Calculated properties

[HSE06 ΔSCF on r2SCAN geometries] monoclinic ZrO2 (space group P21/c), Ge on Zr's site next to Hf on Zr's site, charge 0, atom: Ge with 6 O at 1.86 to 2.19 Å, part of the defect (remark: such values missed their lab check): Ge 2p BE shift referenced to the germanium-on-zirconium defect with charge 0 = 0.01 eV